{"compound": "orthorhombic Mo3S8Ta", "space_group": "Pmm2, #25", "system": "neutral vacant S site (VS) (site 1 of 4), 24 atoms/cell", "method": "PBE+D3(BJ)", "density of states within about 0.4 eV of the Fermi energy [states/eV per atom]": 0.322}
{"compound": "alpha-Zr", "space_group": "P63/mmc", "method": "LDA", "density of states within about 0.4 eV of the Fermi energy [states/eV per atom]": 1.237}
{"compound": "niobium gallium carbide MAX phase", "space_group": "P63/mmc, #194", "system": "neutral vacant Ga site (VGa), 32 atoms/cell", "method": "PBE", "density of states within about 0.4 eV of the Fermi energy [states/eV per atom]": 0.454}
{"compound": "cubic LiNaPt4", "space_group": "F-43m, #216", "system": "Ag on the Na site (AgNa), 1 out of 4", "method": "optB86b-vdW", "density of states within about 0.4 eV of the Fermi energy [states/eV per atom]": 0.426}
{"compound": "ZrMoS4", "space_group": "P-6m2", "system": "I substituting for S (next to 3 Zr), under -1.6% of biaxial strain in the (0001) plane, 1 in 16", "method": "PBEsol", "density of states within about 0.4 eV of the Fermi energy [states/eV per atom]": 0.244}
{"compound": "epsilon-dititanium nitride", "space_group": "P42/mnm, #136", "system": "neutral vacant Ti site (VTi), 24 atoms/cell", "method": "r2SCAN", "density of states within about 0.4 eV of the Fermi energy [states/eV per atom]": 0.556}
{"compound": "WMoSi4", "space_group": "Cmme", "system": "neutral N interstitial, 36-atom cell", "method": "PBEsol", "density of states within about 0.4 eV of the Fermi energy [states/eV per atom]": 0.154}
{"compound": "tetragonal BaIrO4Sr", "space_group": "I4mm, #107", "method": "SCAN", "remark": "doubtful", "density of states within about 0.4 eV of the Fermi energy [states/eV per atom]": 0.371, "spin polarization around the Fermi energy [%]": -27.39, "largest atomic spin magnetic moment [Bohr magnetons]": 0.448}
{"compound": "ε-zirconium(II) hydride", "space_group": "I4/mmm, #139", "system": "neutral native H interstitial (H_i), 24 atoms/cell", "method": "LDA", "density of states within about 0.4 eV of the Fermi energy [states/eV per atom]": 0.264}
{"compound": "cubic C4HfZr3", "space_group": "Pm-3m, #221", "method": "PBE", "density of states within about 0.4 eV of the Fermi energy [states/eV per atom]": 0.156}
{"compound": "cubic Ag2AlSc", "space_group": "Fm-3m, #225", "system": "neutral vacant Ag site (VAg), 32 atoms/cell", "method": "PBE", "density of states within about 0.4 eV of the Fermi energy [states/eV per atom]": 0.429}
{"compound": "trigonal GaGe2SbTe5", "space_group": "P3m1, #156", "system": "Pb on the Sb site (PbSb), 1 out of 4", "method": "optB88-vdW", "density of states within about 0.4 eV of the Fermi energy [states/eV per atom]": 0.358}
{"compound": "cubic AlMo6Pt", "space_group": "Pm-3, #200", "method": "PBEsol", "density of states within about 0.4 eV of the Fermi energy [states/eV per atom]": 0.648, "G_VRH [GPa]": 129.0, "E_Hill [GPa]": 333.4, "largest normal-mode wavenumber at the simulation cell's Brillouin-zone center [1/cm]": 336.5, "ΔH_mix relative to Mo3Al (Pm-3n) and Mo3Pt (Pm-3n) [meV/atom]": -7.680, "Poisson's ratio ν_H in the Hill approximation": 0.292}
{"compound": "rhombohedral C5Ti4W", "space_group": "R-3m, #166", "method": "PBE", "density of states within about 0.4 eV of the Fermi energy [states/eV per atom]": 0.258}
{"compound": "orthorhombic NiSi2Ti", "space_group": "Pmmm, #47", "method": "AM05", "density of states within about 0.4 eV of the Fermi energy [states/eV per atom]": 0.508}
{"compound": "B2 cobalt monoaluminide", "space_group": "Pm-3m, #221", "method": "LDA", "remark": "doubtful", "density of states within about 0.4 eV of the Fermi energy [states/eV per atom]": 0.434}